Simulation summary

[HSE06] zinc blende ZnSe (F-43m), Se_i, net magnetization 1 μB (q = +1), 0 μB (q = 0) (remark: from an extrapolated curve; such barriers missed their lab check, and real ones can be far lower): classical capture barrier from the configuration-coordinate curves (hole capture at charge 0) = 0.01 eV
[PBEsol] Si replacing Mo at the (112)[1-10] STGB in C11b MoSi2, antisite coverage of 1 atom per 0.82 nm² (remark: not checked against measurements; the antisite atom relaxes over 1 Å off that site): segregation energy from a substitutional site in bulk MoSi2 (negative if bound) (most stable site) = -2.18 eV
[rev-vdW-DF2] Q³ α-cristobalite SiO2(101) surface (4.9 SiOH nm⁻²), band of the Si-O stretch of OH bonded to Si (mixed with the bend of OH bonded to Si; motion of the slab's own bonds; 5 modes per cell) at the reacting site before the step O-H* + BCl3 → O-BCl2* + HCl, cell covering 1.6 square nanometres (remark: such values missed their lab check in r2SCAN+rVV10): harmonic wavenumber (intensity-weighted mean) = 894 cm-1
[HSE06] wurtzite GaN (P63mc), Ca on Ga's site next to Fe on Ga's site, charge +1, spin 5/2, about Cs symmetry, nucleus: Ga with 4 N at 1.92 to 1.97 Å, 6.24 Å from the atom with the most spin, mean of 2 alike (remark: the ground state is unsure): quadrupole coupling eQVzz/h of ⁶⁹Ga = 23.4 MHz, field-gradient asymmetry η = 0.06, net spin on the atom (in its Voronoi cell) = -0.008 electrons, net s spin on the atom (in its PAW sphere) = -0.005 electrons, net p spin on the atom (in its PAW sphere) = -0.011 electrons, net d spin on the atom (in its PAW sphere) = 0.008 electrons
[r2SCAN+rVV10//rev-vdW-DF2] the reaction SiH3N(CH3)2* → SiH2N(CH3)2* + H* on Si-terminated TaSi2(10-12) precovered with 17.7 Ta per nm², 1.53 nm² cell (remark: the same calculation in rev-vdW-DF2 missed its lab check on clean surfaces' barriers; the layer has a lower arrangement that the search missed): energy of the transition state relative to the gas-phase reactant = -3.86 eV
[ωB97M-V/C-PCM//B3LYP-D4] HCl-induced splitting of InF2(H2O)-NHIn(OH)2(H2O) (InN model cluster) at its In–N bond under aqueous conditions, 3 extra explicit H2O, [preassociated etchant] = 1 M, via initial coordination of the entering group to the metal (remark: this method missed its lab check; includes the metal's uptake of water; the metal may hold too few waters; forms with a further bridge, which can be much lower, were left out): Gibbs energy of the reactant complex relative to the separated reactants (25 °C) = -126.1 kJ/mol, Gibbs energy of the first transition state relative to the separated reactants (In-Cl forms, 25 °C) = -111.2 kJ/mol, Gibbs energy of the intermediate relative to the separated reactants (with the bond whole and a new group other than water on the metal, 25 °C) = -155.5 kJ/mol, Gibbs energy of the second transition state relative to the separated reactants (In-N breaks and H transfer, 25 °C) = -75.2 kJ/mol, Gibbs energy of the product complex relative to the separated reactants (25 °C) = -159.2 kJ/mol
[HSE06 ΔSCF] Si(110)–SiO2 interface, Si atom (bonded to 1 F at 1.57 Å and 3 O at 1.58 to 1.61 Å; bonded to the added F; 4.3 Å into the amorphous SiO2 from the interface) at a Si dangling bond (backed by three O) with added F (charge 0; 4.6 Å into the amorphous SiO2 from the interface) in a stack (remark: atoms' shifts narrowly missed their lab check; one small model of the interface; the frozen core made Si's shifts 12% too large in test molecules): core-level Si 2p binding-energy shift (relative to the same atom without the defect) = 0.92 eV
[PBE0-D3(BJ)//ωB97X-D3(BJ)] reactant complex (RC) of the gas-phase abstraction reaction Sb(N(CH3)2)3 + OH → Sb(CH3NCH2)(N(CH3)2)2 + H2O, spin-1/2 state (remark: not checked against measurements): enthalpy at 298 K relative to the separated reactants = -150.0 kJ/mol
[r2SCAN] a-In–Ga–Zn–O with cation ratio In:Ga:Zn = 1:1:4, Zn atom (bonded to 4 O; 3.37 Å from the defect) at interstitial H (charge -1; as H on metal; nearest metals In at 1.8 Å, In at 2.1 Å, Zn at 2.2 Å, Zn at 2.4 Å and Zn at 3.2 Å) (remark: such values missed their lab check; a learned potential made the glass; usually not the lowest form at this charge): quadrupole coupling C_Q of ⁶⁷Zn = -19.6 MHz, field-gradient asymmetry η = 0.62
[r2SCAN] tantalum(V) nitride (Ta3N5) (Cmcm), Ag_Ta, 8f Wyckoff site, 6 N neighbours, mean distance 2.09 Å (remark: the spin is unsure): unpaired electrons (charge +4) = 0.0, unpaired electrons (charge +2) = 0.0, unpaired electrons (charge -3) = 1, unpaired electrons (charge -4) = 0.0, local moment on the Ag atom (charge -3, in its PAW sphere) = 0.29 μB
[rev-vdW-DF2] β-Si3N4(0001) with NH2 and NH coverages of 6.0 and 6.0 nm⁻², band of the antisymmetric C-H stretch of CH3 bonded to N (the lower in wavenumber of 2 such; 2 modes per cell) at the reacting site before the step N-Hf(NH2)(NEtMe)2* + NH3 → N-Hf(NH2)2(NEtMe)* + HNEtMe (earlier: Hf(NEtMe)4 binds at N-H and loses NEtMe as HNEtMe, then NH3 replaces the grafted group's NEtMe with NH2, releasing HNEtMe), cell covering 1.5 square nanometres (remark: such values missed their lab check in r2SCAN+rVV10): harmonic wavenumber (intensity-weighted mean) = 2862 cm-1
[PBEsol] clean W(110), band of the umbrella of CH3 bonded to C (mixed with the scissor of CH2 bonded to C and Ru; C-C stretch of CH2 bonded to C and Ru; the lower in wavenumber of 2 such; one mode per cell) at the reacting site after the step Ru(dmbd)(CO)3 → Ru(dmbd)(CO)2* + CO* (dmbd = 2,3-dimethylbutadiene), cell covering 1.1 square nanometres (remark: such values missed their lab check in r2SCAN+rVV10; the product may have lower forms): harmonic wavenumber = 1303 cm-1
[LAK on r2SCAN geometries] amorphous InGaO_x (In/Ga = 1/2), O atom (bonded to 2 In and 1 Ga; to 3 In and 1 Ga without the defect; 3.96 Å from the defect) at an O vacancy holding one H (charge -1; as H on metal; the missing O was bonded to 3 In and 1 Ga; nearest metals Ga at 1.8 Å, In at 2.2 Å, In at 2.4 Å, In at 2.7 Å and Ga at 2.8 Å) (remark: such values missed their lab check; a learned potential made the glass; metals trap two of the electrons, and in HSE06 such forms are almost never as stable as charge +1; includes a lasting rearrangement of the glass): quadrupole coupling C_Q of ¹⁷O = 5.21 MHz
[r2SCAN+rVV10] a shorted capacitor of tetragonal (P4mm) PbTiO3 (001) on SrO-ended SrRuO3(001) and under SrO-ended SrVO3(001), 17 cation planes thick, ending in TiO2, cubic perovskite SrRuO3 and cubic perovskite SrVO3 strained to fit the film, abrupt single-domain model, polarized away from the top interface, reached by spontaneous reversal from the opposite polarity, at the interface that the polarization points toward (remark: not checked against measurements; the film reconstructed here): areal density of contacts from the film's Ti to the electrode's O = 6.6 per nm², shortest length of contacts from the film's Ti to the electrode's O = 1.81 Å, mean length of contacts from the film's Ti to the electrode's O = 1.81 Å, areal density of contacts from the film's O to the electrode's Sr = 26.6 per nm², shortest length of contacts from the film's O to the electrode's Sr = 2.96 Å, mean length of contacts from the film's O to the electrode's Sr = 2.96 Å
[r2SCAN+rVV10 on rev-vdW-DF2 geometries] clean RuO2(110), ordered monolayer of the sulfonic acid C8H18O3S (R-SO3H → RSO3* + H*, R = octyl, H* on a surface anion), 5.1 × 10¹⁴ molecules/cm², 2 per cell (remark: this kind of calculation missed its lab check; r2SCAN+rVV10's magnetism here may be an artefact; such changes were mostly too negative; not every molecule is bonded to the surface; protons moved, so the layer isn't quite the equation's product; without spin, though the layer may be magnetic): change in work function on coating = -0.70 eV
[LAK on r2SCAN geometries] amorphous Ga-Zn oxide (Ga:Zn = 2:1), Ga atom (bonded to 4 O at 1.83 to 1.87 Å) (the 3rd highest in coupling of 3 such), defect-free, quenched sample 4 (remark: such values missed their lab check; a learned potential made the glass): quadrupole coupling C_Q of ⁷¹Ga = -10.8 MHz